Computed values

silver zinc indium selenide (AgZnInSe3) (Cm) / r2SCAN+rVV10 and r2SCAN / elastic stiffness C11: 94.7 GPa / elastic stiffness C12: 38.4 GPa / elastic stiffness C13: 46.5 GPa / elastic stiffness C22: 84.0 GPa / elastic stiffness C23: 47.3 GPa / elastic stiffness C33: 81.1 GPa
beryllium tin nitride (BeSnN2) (Pna2_1) / r2SCAN meta-GGA / elastic stiffness C44: 99.9 GPa / elastic stiffness C55: 88.4 GPa / elastic stiffness C66: 106 GPa
IrPSe (Pca2_1) / r2SCAN meta-GGA / elastic stiffness C11: 407 GPa / elastic stiffness C12: 75.8 GPa / elastic stiffness C13: 76.1 GPa / elastic stiffness C22: 375 GPa / elastic stiffness C23: 74.3 GPa / elastic stiffness C33: 414 GPa
ZnGeAsP (I212121) / r2SCAN meta-GGA / elastic stiffness C11: 121 GPa / elastic stiffness C12: 53.7 GPa / elastic stiffness C13: 54.9 GPa / elastic stiffness C22: 123 GPa / elastic stiffness C23: 54.8 GPa / elastic stiffness C33: 122 GPa
Ag2CdSiTe3Se (Cm) / r2SCAN+rVV10 and r2SCAN / elastic stiffness C11: 68.4 GPa / elastic stiffness C12: 30.7 GPa / elastic stiffness C13: 40.2 GPa / elastic stiffness C22: 72.5 GPa / elastic stiffness C23: 40.8 GPa / elastic stiffness C33: 56.6 GPa
strontium zinc zirconium sulfide (Sr2ZnZrS5) (Cmc2_1) / r2SCAN meta-GGA / elastic stiffness C44: 27.7 GPa / elastic stiffness C55: 35.7 GPa / elastic stiffness C66: 34.8 GPa
zinc sulfide (ZnS) (P3m1) / r2SCAN meta-GGA / elastic stiffness C11: 133 GPa / elastic stiffness C12: 57.2 GPa / elastic stiffness C13: 45.4 GPa / elastic stiffness C33: 146 GPa / elastic stiffness C44: 30.8 GPa / elastic stiffness C14: -10.0 GPa
cadmium beryllium telluride (CdBeTe2) (Pna2_1) / r2SCAN+rVV10 and r2SCAN / elastic stiffness C44: 20.7 GPa / elastic stiffness C55: 19.2 GPa / elastic stiffness C66: 24.2 GPa
Ca2InGaO5 (Cmc21) / r2SCAN meta-GGA / elastic stiffness C11: 279 GPa / elastic stiffness C12: 87.9 GPa / elastic stiffness C13: 62.5 GPa / elastic stiffness C22: 227 GPa / elastic stiffness C23: 99.3 GPa / elastic stiffness C33: 161 GPa
copper gold gallium telluride (CuAuGa2Te4) (I-4) / r2SCAN+rVV10 and r2SCAN / elastic stiffness C16: 0.2 GPa
magnesium beryllium tin phosphide (MgBeSn2P4) (I-4) / r2SCAN meta-GGA / elastic stiffness C16: -0.8 GPa
RuBaSbO6 (P312) / r2SCAN and HSE06 / elastic stiffness C11: 202 GPa / elastic stiffness C12: 104 GPa / elastic stiffness C13: 56.1 GPa / elastic stiffness C33: 110 GPa / elastic stiffness C44: 35.0 GPa / elastic stiffness C15: -15.6 GPa
Ba-Sn compound Ba3Sn2 (P4_32_12) / r2SCAN meta-GGA / elastic stiffness C11: 48.5 GPa / elastic stiffness C12: 14.6 GPa / elastic stiffness C13: 17.6 GPa / elastic stiffness C33: 55.3 GPa / elastic stiffness C44: 19.9 GPa / elastic stiffness C66: 9.6 GPa
ordered Mg0.5Zn0.5S (Pmn2_1) / r2SCAN meta-GGA / elastic stiffness C11: 106 GPa / elastic stiffness C12: 53.2 GPa / elastic stiffness C13: 43.6 GPa / elastic stiffness C22: 107 GPa / elastic stiffness C23: 46.8 GPa / elastic stiffness C33: 113 GPa
Ag2GeTe3 (Cmc2_1) / r2SCAN+rVV10 and r2SCAN / elastic stiffness C44: 10.0 GPa / elastic stiffness C55: 12.0 GPa / elastic stiffness C66: 12.7 GPa
C4H4Li2O6 (C222_1) / r2SCAN+rVV10 and r2SCAN / elastic stiffness C44: 8.1 GPa / elastic stiffness C55: 20.5 GPa / elastic stiffness C66: 14.9 GPa
Bi2Se2S (R3m) / r2SCAN+rVV10 and r2SCAN / elastic stiffness C11: 87.7 GPa / elastic stiffness C12: 26.5 GPa / elastic stiffness C13: 19.3 GPa / elastic stiffness C33: 35.2 GPa / elastic stiffness C44: 18.0 GPa / elastic stiffness C14: -9.2 GPa
potassium arsenide (KAs) (P2_12_12_1) / r2SCAN+rVV10 and r2SCAN / elastic stiffness C11: 42.2 GPa / elastic stiffness C12: 12.3 GPa / elastic stiffness C13: 13.5 GPa / elastic stiffness C22: 31.6 GPa / elastic stiffness C23: 11.2 GPa / elastic stiffness C33: 35.6 GPa
magnesium scandium tin oxide (MgSc2SnO6) (R3) / r2SCAN meta-GGA / elastic stiffness C11: 306 GPa / elastic stiffness C12: 141 GPa / elastic stiffness C13: 104 GPa / elastic stiffness C33: 254 GPa / elastic stiffness C44: 84.1 GPa / elastic stiffness C14: 10.8 GPa
PdB2O4 (I-42d) / r2SCAN meta-GGA / elastic stiffness C11: 421 GPa / elastic stiffness C12: 108 GPa / elastic stiffness C13: 108 GPa / elastic stiffness C33: 363 GPa / elastic stiffness C44: 112 GPa / elastic stiffness C66: 87.8 GPa
4H-AlN / r2SCAN meta-GGA / elastic stiffness C11: 406 GPa / elastic stiffness C12: 144 GPa / elastic stiffness C13: 90.9 GPa / elastic stiffness C33: 435 GPa / elastic stiffness C44: 118 GPa
lanthanum yttrium scandium selenide (LaY2ScSe6) (R3) / r2SCAN+rVV10 and r2SCAN / elastic stiffness C11: 92.5 GPa / elastic stiffness C12: 56.5 GPa / elastic stiffness C13: 46.9 GPa / elastic stiffness C33: 80.8 GPa / elastic stiffness C44: 26.0 GPa / elastic stiffness C14: -3.3 GPa
Hg(IO3)2 (P21) / r2SCAN+rVV10 and r2SCAN / elastic stiffness C46: 1.0 GPa
K2TiSi3O9 (R3) / r2SCAN meta-GGA / elastic stiffness C15: -4.3 GPa